Simulation summary

Within DFT-r2SCAN, NdTmS3 in P21/m is found to have a hole effective mass at 15° from the normal to the bc plane of 0.42 m_e, a hole effective mass along the b axis of 1.4 m_e and a hole effective mass mh* at 15° from [001] of 1.5 m_e.